TiIn$_3$C$_3$ (P6$_3$/mmc) / PBEsol / bulk modulus 109 GPa
Pt$_{10}$PbGe (Pmmm), on the lattice of Pt10SnPb / r2SCAN+rVV10 / near-Fermi-level density of states (DOS, window half-width ≈ 0.4 eV) 0.789 states/eV per atom
PtCu$_6$ (R-3) / HISS / near-Fermi-level density of states (DOS, window half-width ≈ 0.2 eV) 0.222 states/eV per atom
GdVO4 (I41/amd), -1.6% uniaxial strain along [001] / MACE-MPA-0+D3(BJ) (machine-learned potential) / total energy per atom referenced to zero strain 2.849 meV/atom / uniaxial stress (tension positive) -4.079 GPa
Ge$_2$H$_6$O$_2$S (Cmcm), -1.5% uniaxial strain along [010] / rVV10 / total energy per atom referenced to zero strain 0.206 meV/atom / uniaxial stress (tension positive) -0.315 GPa
FePt$_3$Zn$_2$ (P4/mmm) / HSE06 / heat of formation -0.61 eV per atom
Li2CdGeSe2Te2 (Fmm2) / r2SCAN / m$_e$* 0.27 m_e
MgMnCu$_4$Cd$_2$ (P4/mmm) / PET-OMat-S (machine-learned potential) / bulk modulus 86 GPa
Na$_2$TlPS$_4$ (I-42m) / r2SCAN / heat of formation -0.88 eV per atom
RuCo3Si8 (Cmmm) / GFN1-xTB (tight binding) (remark: without LO-TO splitting) / highest optical phonon frequency at Γ 407 1/cm
H$_8$NC$_3$Cl (P2$_1$/c), -1.2% uniaxial strain along [010] / r2SCAN+D3(BJ)-ATM / calculated minimum direct band gap 6.327 eV
LaSn2TaO6 (Fm-3m) / PBEsol / calculated band-gap energy 1.18 eV
C26H16O2 (P21/c), +2% biaxial strain in the (010) plane / HSE06+D3(BJ) (remark: doubtful: the cell isn't fully relaxed) / calculated band-gap energy 2.62 eV
Li$_2$HfSSe$_2$ (C2/m) / HSE06 / calculated band-gap energy 1.63 eV
ordered Sc$_2$Te$_{0.75}$Se$_{2.25}$ (C2), +1.5% biaxial strain in the (010) plane / PBEsol / total energy per atom referenced to zero strain 3.020 meV/atom / mean in-plane normal stress in the tension-positive convention 1.445 GPa
Ba3Sr2CaPd3Ag3 (C2), +2% biaxial strain in the (100) plane / PBEsol / average volume per atom 29.8 Å³/atom
Zn2SnSe4 (I-42m) / SevenNet-0 (machine-learned potential) / heat of formation -0.55 eV per atom
Co$_2$In$_3$ (P-3m1) / PET-OMat-S (machine-learned potential) / heat of formation 0.06 eV per atom
HfMn$_3$Zn$_8$ (P3m1) / MS1 / magnetization M 0.84 μ_B/atom
W$_2$MoO$_6$ (P-31m) / WC (remark: doubtful: the average over energy may be far from the value at the Fermi level itself, and can even change the other way) / near-Fermi-level density of states (DOS, window half-width ≈ 0.2 eV) 0.428 states/eV per atom
CoNi$_5$Cu$_{10}$ (Cmmm) / TM / near-Fermi-level density of states (DOS, window half-width ≈ 0.4 eV) 0.941 states/eV per atom / spin polarization near the Fermi level -29.37 % / largest on-site spin moment 1.766 μ_B
CrAu$_2$ (I4/mmm), +2.4% uniaxial strain along [001], other dimensions held / r2SCAN+rVV10 / calculated band-gap energy 0.00 eV
Nb$_2$MoNi (Fm-3m) / r2SCAN / average volume per atom 15.6 Å³/atom
V$_3$MoCo$_3$Al (P-6m2) / PET-OMat-S (machine-learned potential) (remark: without LO-TO splitting) / highest optical phonon frequency at Γ 374 1/cm